[r²SCAN+rVV10] amorphous LaTaZrTeOx (La:Ta:Zr:Te = 59:31:5:5) (remark: a learned potential made the glass): site-averaged La Born charge = 4.23 e, site-averaged O Born charge = -2.50 e, site-averaged Ta Born charge = 5.54 e, site-averaged Te Born charge = 3.88 e, site-averaged Zr Born charge = 4.98 e
[r²SCAN+rVV10] amorphous Al-Ca-Si-O-N (cation ratio Al:Ca:Si = 66:20:14, N/(N+O) = 0.17) (remark: a learned potential made the glass): site-averaged Al Born charge = 2.62 e, site-averaged Ca Born charge = 2.39 e, site-averaged N Born charge = -2.17 e, site-averaged O Born charge = -1.89 e, site-averaged Si Born charge = 3.02 e
[r²SCAN+rVV10] amorphous InSiSnWOx (In:Si:Sn:W = 76:13:6:5) (remark: a learned potential made the glass): site-averaged In Born charge = 3.28 e, site-averaged O Born charge = -2.08 e, site-averaged Si Born charge = 3.33 e, site-averaged Sn Born charge = 3.88 e, site-averaged W Born charge = 6.09 e
[r²SCAN+rVV10] amorphous Hf62La38 oxynitride with 47% N (remark: a learned potential made the glass): site-averaged Hf Born charge = 4.46 e, site-averaged La Born charge = 4.23 e, site-averaged N Born charge = -3.28 e, site-averaged O Born charge = -2.73 e